Bi2Tl2Ba [P63/mmc] / r2SCAN+rVV10 / magnetization M: 0.00 μB per atom
AgTaO3 [P-1] / r2SCAN / magnetization M: 0.00 μB per atom
chalcopyrite zinc germanium nitride / r2SCAN / magnetization M: 0.00 μB per atom
CrMn2O6 [P-31m] / r2SCAN (remark: the magnetic order is undecided) / magnetization M: 0.00 μB per atom
PbFCl-type strontium fluoroiodide / r2SCAN / magnetization M: 0.00 μB per atom
OsO2F [P4/mmm] / r2SCAN+rVV10 / magnetization M: 0.00 μB per atom
PtLi2P [P63/mmc] / r2SCAN / magnetization M: 0.00 μB per atom
InPt4NiP [P4/mmm] / r2SCAN / magnetization M: 0.00 μB per atom
bismuth oxyiodate (BiO(IO3)) [P21/c] / r2SCAN+D4 / magnetization M: 0.00 μB per atom
S2O5 [P-1] / r2SCAN+rVV10 / magnetization M: 0.00 μB per atom
TaLiOF4 [Cc] / r2SCAN / magnetization M: 0.00 μB per atom
Pt2SrNa [P-6m2] / r2SCAN+rVV10 / magnetization M: 0.00 μB per atom
InMgYTe3 [R3m] / PBE / magnetization M: 0.00 μB per atom
LuLiTe2 [R-3m] / r2SCAN+rVV10 / magnetization M: 0.00 μB per atom
RbKAu2I4 [I222] / r2SCAN+rVV10 / magnetization M: 0.00 μB per atom
GaPt2Sc [P63/mmc] / r2SCAN / magnetization M: 0.00 μB per atom
BeOsRuO [Pmc21] / r2SCAN / magnetization M: 0.00 μB per atom
Cd2P3Cl [C2/c] / r2SCAN+rVV10 / magnetization M: 0.00 μB per atom
SnLa2CaO6 [R-3] / r2SCAN / magnetization M: 0.00 μB per atom
Hf2PdGe2 [I4/mmm] / r2SCAN / magnetization M: 0.00 μB per atom
XeIBr [P21/c] / r2SCAN+rVV10 / magnetization M: 0.00 μB per atom
dicalcium stannide (Ca2Sn) [P63/mmc] / r2SCAN+rVV10 / magnetization M: 0.00 μB per atom
CaRhAlSi2 [P4/nmm] / PBE / magnetization M: 0.00 μB per atom
Au2YLa2 [P4/mbm] / r2SCAN / magnetization M: 0.00 μB per atom
molybdenum oxytetrafluoride (MoOF4) [P21] / r2SCAN+D4 / magnetization M: 0.00 μB per atom
Y2Sb2TeI [P4/nmm] / PBE / magnetization M: 0.00 μB per atom
CuNdOTe [P4/nmm] / r2SCAN (remark: 4f moments left out) / magnetization M: 0.00 μB per atom
BeLiKF4 [I-4] / r2SCAN+rVV10 / magnetization M: 0.00 μB per atom
CaAu2 [Imma] / r2SCAN / magnetization M: 0.00 μB per atom
TlWO3 [Pm-3m] / r2SCAN (remark: the magnetic order is undecided) / magnetization M: 0.02 μB per atom
PbAuNa [F-43m] / r2SCAN / magnetization M: 0.00 μB per atom
YLi2F5 [Pmmn] / LDA / magnetization M: 0.00 μB per atom